Simulation summary

Formula; Space group; System; Theory; Result
witherite (BaCO3); Pnma; -; r2SCAN; "rms atomic displacement of barium per Cartesian direction at 0 K 0.038 Å; rms atomic displacement of carbon per Cartesian direction at 0 K 0.055 Å; rms atomic displacement of oxygen per Cartesian direction at 0 K 0.067 Å"
tungsten trioxide; P2₁/c; O 1s core level, reference: IrO2, in space group 136; r2SCAN; "VBM-referenced binding energy (BE) 528.17 eV; ΔBE -1.83 eV; initial-state component of the XPS chemical shift -2.97 eV; relaxation contribution to the binding energy shift 1.15 eV"